First-principles data

We ran r²SCAN shifted to the HSE06 gap on magnesium fluorosilicate (P-31c) and found that its direct-transition absorption onset at α = 1 × 10⁴ cm⁻¹ is 10.68 eV, its calculated offset of the absorption onset above the band gap is 0.35 eV, its direct-transition absorption onset at α = 10 × 10⁴ cm⁻¹ is 11.14 eV, its direct contribution to the absorption coefficient at 589 nm is 0.00 per μm and its ideal solar conversion efficiency of a 0.5 micron thick PV cell without phonon-assisted absorption is 0.0 %.

We ran DFT-r2SCAN on Ta₂Fe₃Si (P6₃/mmc) and found that its cell volume per atom is 13 Å³/atom.

When MnIr3 (Pmmm) is calculated with DFT-r2SCAN, the Mn-3d N(EF) per eV per Mn atom is 0.49 and the Ir-5d N(EF) per eV per Ir atom is 0.73.

We ran r²SCAN+rVV10 on C₁₈H₂₂I₂N₂O₇ (C2) and found that its electron effective mass at 27° from the c axis is 4.4 m_0, its electron mass parallel to the b-axis is 6.3 m_0 and its electron effective mass along [101] is 18 m_0.

We ran r²SCAN+rVV10 on AgTeCl₅ (Cc) and found that its energy above the hull (EAH) is 54 meV atom⁻¹, its cohesive energy of the solid is 2.46 eV per atom, its theoretical density is 3.47 g cm⁻³ and its E_form (SOC) is -0.704 eV per atom.

When Y₃IrPt₂Sn₃ (P-62m) is calculated with DFT-r2SCAN, the nearest-neighbour Ir–Sn distance is 2.76 Å, the nearest-neighbour Pt–Sn distance is 2.83 Å and the nearest-neighbour Y–Ir distance is 3.02 Å.

When Rb2Na(O2)4 (C2/m) is calculated with DFT-HSE06, the calculated Eg is 0.0 eV.

We ran DFT-r2SCAN on Ge5SeS4 (C2/m) and found that its density of states at the Fermi level is 0.003 per eV per atom.

When HgPtCl₅ (C2/c) is calculated with r²SCAN+rVV10, the total DOS at the Fermi energy calculated with SOC is 0.08 per eV per atom.

When SrY2Si2S8 (Cc) is calculated with DFT-HSE06, the calculated smallest direct gap is 3.85 eV and the calculated energy gap including spin-orbit interaction is 3.83 eV.

We ran DFT-r2SCAN on Co₄Ga₃Ge (P4/mmm) and found that its Im ε_inter at ħω = 0.5 eV is 44, its Im ε_inter at ħω = 0.75 eV is 31, its Im ε_inter at ħω = 1 eV is 20, its Im ε_inter at ħω = 1.25 eV is 17, its Im ε_inter at ħω = 1.5 eV is 17 and its Im ε_inter at ħω = 2 eV is 15.

We ran r²SCAN+U shifted to the HSE06 gap on Mg₆CoVO₈ (P4/mmm) and found that its static index of refraction (electronic only) is 1.84, its ion-clamped dielectric constant is 3.37, its real refractive index (589 nm) is 1.93, its static electronic birefringence is 0.067, its Δn(589 nm) is 0.246 and its direct-transition absorption onset at α = 1 × 10⁴ cm⁻¹ is 2.47 eV.

We ran r²SCAN+U on Ca₅Co₃Si₄O₁₆ (P-1) and found that its electron mass parallel to the b-axis is 8.3 m_0 and its mn* at 2° to the bc-plane normal is 48 m_0.

When LaCo₂GeP (I4mm) is calculated with DFT-r2SCAN, the relative change in magnetic moment per unit volumetric strain, (dM/M)/(dV/V) is 0.97 and the modulus of hydrostatic compression is 106 GPa.

When AuHf₄S₈ (F-43m) is calculated with DFT-r2SCAN, the real permittivity ε′ at 633 nm is 9.7 and the imaginary dielectric function ε2(633 nm) is 1.5.

We ran DFT-r2SCAN on the Mössbauer hyperfine parameters of 155Gd in EuGd(PO₄)₂ (I-4m2) and found that its Gd isomer shift relative to the SmPd₃ source is 0.60 mm/s, its Mössbauer quadrupole coupling of gadolinium is -3.73 mm/s, its zz component of the Gd electric-field-gradient tensor in its principal axis system is -8.46 ×10²¹ V/m² and its ηQ(Gd) is 0.18.

When sodium perchlorate (Pnma) is calculated with DFT-r2SCAN, the size of the Cl NMR quadrupolar coupling CQ is 0.807 MHz and the highest zero-field quadrupole resonance frequency of the Cl nuclei is 0.404 MHz.

We ran r²SCAN+rVV10 on hexagonal potassium antimonide and found that its zz component of the Sb electric-field-gradient tensor in its principal axis system is 2.96 ×10²¹ V/m², its ηQ(Sb) is 0.00, its size of the Sb NMR quadrupolar coupling CQ is 38.8 MHz and its highest zero-field quadrupole resonance frequency of the Sb nuclei is 11.7 MHz.

When RbSiS₃ (P-1) is calculated with r²SCAN+rVV10, the electron effective mass m* is 0.88 m_0.

When YFeGa (C2/m) is calculated with DFT-r2SCAN, the local magnetic moment on Y is -0.14 μB, the local magnetic moment on Fe is 2.27 μB and the local magnetic moment on Ga is -0.04 μB.

When TlCeMgBr₆ (P-31c) is calculated with DFT-HSE06, the calculated Eg is 4.5 eV.

When BaPtAuSb₂ (P2₁/m) is calculated with r²SCAN+rVV10, the average imaginary part of the interband relative permittivity (800–2500 nm) is 27.

When Rb₅GdO₄ (Pmmn) is calculated with r²SCAN+rVV10, the Rb 4p orbital occupancy per atom is 6.0, the occupied Rb 4p band center relative to the valence band maximum is -10.63 eV, the Gd 5d orbital occupancy per atom is 1.5, the occupied Gd 5d band center relative to the valence band maximum is -1.09 eV, the Gd 4f orbital occupancy per atom is 7.1 and the occupied Gd 4f band center relative to the valence band maximum is -1.84 eV.

We ran DFT-HSE06 on Ba4LaSn3O12 (Im-3m) and found that its calculated Eg is 0.0 eV.